formula, space group, system, functional, remark, result, observed
tetragonal AgHfTi, "I4mm, No. 107", -, DFT (PBEsol), without LO-TO splitting, highest Γ-point phonon frequency 248 cm^-1, -
GeSe2, I-42d, "(110) surface, 15.0 Å film", HSE06 hybrid DFT, -, calculated electronic band gap 2.34 eV, bulk GeSe2 (amorphous): optical gap = 2.2 eV (optical absorption)
IrNiGeSi, Pmc21, "(010) surface, 5.9 Å film", rev-vdW-DF2, -, work function Φ 5.12 eV, -
cubic AuGaIn, "F-43m, No. 216", "Ga_In⁰, 24-atom supercell, elemental reference states", DFT (PBEsol), -, E_form -0.04 eV, -